[BEEF-vdW] SnZnSe2 (Cm): mean electron mass = 0.74 m_e